At the rev-vdW-DF2 level, Si-terminated Mo₅Si₃(110) with an adlayer of C₆H₆ (slab area 1.68 × 10⁻¹⁴ cm² per cell) shows a work function Φ at 2.4 nm⁻² of 4.53 eV, an average Bader charge per adsorbate at a coverage of 2.4 nm⁻² of -0.02 e, a work function Φ at 3.0 nm⁻² of 4.19 eV, an average Bader charge per adsorbate at a coverage of 3.0 nm⁻² of -0.59 e, a work function Φ at 3.6 nm⁻² of 4.32 eV and an average Bader charge per adsorbate at a coverage of 3.6 nm⁻² of -0.25 e.

At the RPBE//rev-vdW-DF2 level, Co(acac)2 → Co(acac) + acac (all species adsorbed on Co(0001)) (acac: acetylacetonate) (remark: this method puts whole depositions too far uphill) shows a surface reaction energy ΔE, each adsorbate in its own cell of 0.00 eV.

According to r2SCAN on PBEsol geometries, randomly placed Au vacancies in AuAl2 in Fm-3m (5.8 per 100 lattice sites, or 17% of the Au sites) (remark: many defects may have changed form on relaxing) has a density of states at the Fermi level of 0.29 states/(eV atom).

According to harmonic transition-state theory on rev-vdW-DF2, CCHCCHCHCC* → CHCCHCHCC* + C* on Ru(101̄1) (remark: this method missed its lab check on barriers) has a log10 of the rate constant of the forward reaction in s⁻¹ at 200 °C of 3.9, a log10 of the rate constant of the forward reaction in s⁻¹ at 300 °C of 5.6, a log10 of the rate constant of the forward reaction in s⁻¹ at 400 °C of 6.8 and a log10 k_b (s⁻¹ per site, unit coverages) at 300 °C of -0.9.

At the DFT-r2SCAN level, an O atom (bonded to 2 In and 1 Ga; 2.83 Å from the defect) at an O vacancy holding two H (charge +2; as one H on metal and a hydroxyl; the missing O was bonded to 3 In and 1 Ga; nearest metals Ga at 1.9 Å, In at 2.3 Å, In at 2.4 Å, In at 2.6 Å and In at 3.5 Å) in amorphous InGaZnO4 of low density (5.53 g/cm³) (remark: such values missed their lab check; a learned potential made the glass; includes a lasting rearrangement of the glass; the sign means little, as η is near 1) shows an oxygen-17 quadrupolar coupling C_Q of 4.36 MHz and an asymmetry parameter η of the electric field gradient tensor of 0.95.

According to PBE0-D3(BJ)//ωB97X-D3(BJ), the gas-phase reaction Hf(MeCp)2(CH3)2 + cyclo[NHSiH2NHSiH2] → Hf(cyclo[NSiH2NHSiH2])(MeCp)2(CH3) + CH4 (second reactant: a molecular model of a silazane ring of two Si; surface modeled: silicon nitride) (remark: not checked against measurements; a structure keeps a stray imaginary mode) has an enthalpy change from reactants to products at 298 K of -138.4 kJ mol⁻¹.

According to DFT-HSE06, a La interstitial defect (Laᵢ) in m-O₂Zr (minimum-energy geometry along the jump path) (remark: a rival form or path lies close; not checked against measurements) has a relaxation volume for q = +3, E_F at the VBM of 32.9 Å³ and a defect relaxation volume in charge state +3 at E_F = E_CBM of 31.2 Å³.

According to r2SCAN molecular dynamics, one impact of a neutral 15 eV He atom on clean W(100) surface (incident along the normal, on a line that passes 0.35 Å from W 1.5 Å below the top and 1.87 Å from W 3.1 Å below the top, slab at 0 K) (remark: one trajectory, not a mean) has a largest depth attained by He along the inward normal from the uppermost host atom (negative above it) of 0.47 Å, a minimum projectile–W distance along the trajectory of 1.15 Å and a maximum recoil energy E_r,max of W slab atoms of 0.87 eV.

According to transition-state theory on r2SCAN+rVV10, one CO molecule in amorphous silicon oxycarbide with 9% C and no H (modelled as Si42C10O64) (at one cell's bottleneck, in a ring of 12 Si, 1 C and 11 O atoms, centred 2.84 Å from the nearest atom of the undisturbed glass, closest contact C to O 2.85 Å) (remark: not checked against measurements; the glass is a bond-switching model; for the intact gas, which may also react with the glass; uncertain by an order of magnitude or more; a real film may be far more permeable) has a decadic logarithm of the gas permeability coefficient in mol·m⁻¹·s⁻¹·Pa⁻¹ for that cell at infinite dilution and 25 °C of -13.0, a decadic logarithm of the gas permeability coefficient in mol·m⁻¹·s⁻¹·Pa⁻¹ for that cell at infinite dilution and 200 °C of -13.6, a decadic logarithm of the gas permeability coefficient in mol·m⁻¹·s⁻¹·Pa⁻¹ for that cell at infinite dilution and 400 °C of -13.8 and a decadic logarithm of the gas permeability coefficient in mol·m⁻¹·s⁻¹·Pa⁻¹ for that cell at infinite dilution and 900 °C of -13.9.

According to ωB97M-V/SMD//B3LYP-D4, the intermediate formed during Si–O scission of Si(OSiH₃)₂(OCH₃)-OSiH₃ (SiO₂ model cluster) by OH⁻ in water (3 further explicit waters, etchant at 1 mol/L, associative path; at this point: adduct) has a Wiberg index of the scissile Si–O bond to the leaving group of 0.55, a q_IAO(central Si) of 1.84 e and an IAO atomic charge on the departing O atom of -1.03 e.

According to DFT-r2SCAN, an O atom (bonded to 1 In and 3 Zn at 1.91 to 2.09 Å) in a-In-Zn-O (cation ratio In:Zn = 1:2) (defect-free, melt-quenched sample 1) (remark: such values missed their lab check; a learned potential made the glass) has an oxygen-17 quadrupolar coupling C_Q of 1.85 MHz and an asymmetry parameter η of the electric field gradient tensor of 0.52.

At the PBE0-D3(BJ)//ωB97X-D3(BJ) level, the pre-reactive complex for the protonolysis reaction MoO₂F₂ + CH₃OH → MoO₂(CH₃O)F + HF in the gas phase (S = 0) (remark: not checked against measurements) shows a H − H(separated reactants) at 298 K of -55.2 kJ mol⁻¹.

According to transition-state theory on rev-vdW-DF2//r2SCAN+rVV10, the reaction O-H* + Si2H6 → O-SiH3* + SiH4 on a-Al₂O₃ with an OH site density of 7.2 sites/nm² (lateral cell area 1.11 nm², under 10 Pa of gas) (remark: this method missed its lab check on sticking probabilities; includes a surface proton's move; one patch of a glass that a learned potential made; other bonds change too; the slab has a lower form) has a lg(r_net / s⁻¹) per site, competing pathways excluded, T = 150 °C of -5.9, a lg(r_net / s⁻¹) per site, competing pathways excluded, T = 250 °C of -4.8, a lg(r_net / s⁻¹) per site, competing pathways excluded, T = 350 °C of -4.0 and a lg(r_net / s⁻¹) per site, competing pathways excluded, T = 450 °C of -3.5.

At the transition-state theory on r2SCAN+rVV10 level, the etch step (*O)2SiF2 + HF(g) + H2O(g) → (*O)SiF3 + *OH + H2O(g) (HF breaking the Si-O back bond, with H2O as the proton's relay; once the site has reacted with 1 HF) on amorphous SiO₂ with a surface OH concentration of 4.1 × 10¹⁴ cm⁻² (bonded neighbors of one Si in the initial state: F (1.57 Å), F (1.58 Å), O (1.59 Å), O (1.61 Å), lateral cell area 1.45 nm²) (remark: this method missed its lab check on barriers; one patch of a glass that a learned potential made; one site of one small amorphous model; the products lie above the transition state; the surface is metastable, as it has a lower form) shows a log10 of the kinetic constant in s⁻¹ for the adsorbed molecule passing over the barrier at 25 °C of 3.2, a log10 of the kinetic constant in s⁻¹ for the adsorbed molecule passing over the barrier at 250 °C of 6.5 and a log10 of the kinetic constant in s⁻¹ for the adsorbed molecule passing over the barrier at 600 °C of 8.2.

At the transition-state theory on ωB97M-V//r2SCAN+rVV10 level, MoO2Cl2 adsorbed on a full inhibitor layer of (dimethylamino)trimethylsilane (bound by SiMe3(NMe2) + H* → SiC3H9* + C2H7N; 2.7 per nm²), less one molecule per cell, on amorphous MoO₃ with 4.1 OH/nm² (model of the native oxide on Mo) (lateral cell area 1.46 nm², under 10 Pa of gas) (remark: not checked against measurements; one patch of a glass that a learned potential made; with estimated vibrations) shows a log10 of the equilibrium fractional coverage by the intact molecule at 400 °C, ignoring reactions of -7.0.

At the DFT (LDA) level, a bilayer of WSSe (Se-W-S from the bottom) on WSSe (S-W-Se from the bottom) sliding from AbA BcB to AbA CaC stacking (sites lettered from the bottom, anions in capitals) (remark: not checked against measurements; the LDA lacks long-range dispersion) shows an interlayer adhesion energy of 11.98 meV/Å^2.

According to CCSD(T)//ωB97X-D3(BJ), the electron-induced heterolytic cleavage WOF → WO⁺ + F⁻ in the gas phase (remark: not checked against measurements) has a thermodynamic threshold (T = 0 K) of 10.35 eV.

At the DFT-r2SCAN level, a F interstitial defect (Fᵢ) in B₄C in Cm shows a Bader charge of the F atom in charge state +1 of -0.92 e and a Bader charge of the F atom in charge state -1 of -0.89 e.

According to harmonic transition-state theory on rev-vdW-DF2, the dissociation of IrCl(CO)₂* into IrCl(CO)* and CO* on the Ir(111) surface precovered with CO at 3.9 nm⁻² (slab area 1.03 × 10⁻¹⁴ cm² per cell) (remark: this method missed its lab check on clean surfaces' barriers; the barrier may be too high, as the path starts above the reactants' lowest state) has a log10 of the rate constant of the forward reaction in s⁻¹ at 200 °C of 8.2, a log10 of the rate constant of the forward reaction in s⁻¹ at 300 °C of 9.0, a log10 of the rate constant of the forward reaction in s⁻¹ at 400 °C of 9.5 and a log10 k_b (s⁻¹ per site, unit coverages) at 300 °C of 7.9.

According to B2GP-PLYP-D3(BJ)//ωB97X-D3(BJ), the gas-phase ion-pair formation e⁻ + TiCpMe2 → TiMe2⁺ + Cp⁻ + e⁻ (remark: not checked against measurements) has a thermodynamic threshold (T = 0 K) of 9.12 eV.

At the DFT-PBEsol level, the band of the twist of CH2 bonded to C and N (mixed with the rock of CH3 bonded to C; the lower in wavenumber of 2 such; one mode per cell) at the reacting site after the step O-H* + Hf(NEtMe)4 → O-Hf(NEtMe)3* + HNEtMe on Si(100)-2×1 saturated with one OH and one H per dimer (OH groups aligned on one side of the row) (computational cell 1.2 nm² in area) (remark: the product may have lower forms) shows a band position (harmonic approximation) of 1238 cm⁻¹.

At the PBEsol + Kubo-Greenwood level, random vacancies on the Ru sublattice of RuSi in Pm3̄m (2.8 defects per 100 lattice sites, i.e. 6% of the Ru sublattice, static lattice, directionally averaged) (remark: not checked against measurements; the extrapolation to zero broadening is over 20% unsure) shows a residual electrical resistivity of 14.7 micro-ohm cm and a residual resistivity per unit defect concentration of 5.2 μΩ cm per % of sites.

According to RPBE on r2SCAN+rVV10 geometries, Mn/1H-MoSe₂ free-standing monolayer with one Se2 double vacancy, both Se atoms of a column removed (one Mn atom) (remark: the same calculation in r2SCAN+rVV10 missed its lab check) has an E_b at the lowest-energy site, relative to the free atom (positive = bound) of 2.39 eV and a relative energy of the deepest site (zero: adatom on pristine sheet) of -2.22 eV.

According to CCSD(T)//ωB97X-D3(BJ), gaseous CrI2 (name: chromium diiodide) (remark: not checked against measurements) has an ionisation energy (vertical) of 8.97 eV, an adiabatic ionisation energy to the rearranged cation of 9.06 eV and an adiabatic EA of 2.96 eV.